Computed values

## NaAlTe3 [Pnma], temperature: 600, bands: hse06, carriers: electrons, doping: 19
strained cells' levels (r²SCAN, without spin-orbit coupling) results
conduction-band deformation potential: 0.9 eV

## CaLa2C6 [P2_1/c], temperature: 900, bands: hse06, carriers: electrons, doping: 19
strained cells' levels (r²SCAN, without spin-orbit coupling) results
conduction-band deformation potential: 2.9 eV

## CsSn2GeSb3 [Pnma], temperature: 900, bands: hse06, carriers: electrons, doping: 19
strained cells' levels (r²SCAN, without spin-orbit coupling) results
conduction-band deformation potential: 2.2 eV

## Cu3TaTe2Se2 [Cmm2], temperature: 900, bands: hse06, carriers: electrons, doping: 19
strained cells' levels (r²SCAN, without spin-orbit coupling) results
conduction-band deformation potential: 1.6 eV

## W3MoTe2Se6 [R3m], temperature: 600, bands: hse06, carriers: electrons, doping: 19
strained cells' levels (r²SCAN, without spin-orbit coupling) results
conduction-band deformation potential: 1.3 eV

## TlBiTe2 [R3m], temperature: 300, bands: hse06, carriers: electrons, doping: 19
strained cells' levels (r²SCAN, without spin-orbit coupling) results
conduction-band deformation potential: 2.1 eV

## Li3Zr4Ni4In3Pb [R3m], temperature: 300, bands: hse06, carriers: electrons, doping: 19
strained cells' levels (r²SCAN, without spin-orbit coupling) results
conduction-band deformation potential: 0.2 eV

## CsInSb2As2 [C222_1], temperature: 600, bands: hse06, carriers: electrons, doping: 19
strained cells' levels (r²SCAN, without spin-orbit coupling) results
conduction-band deformation potential: 1.4 eV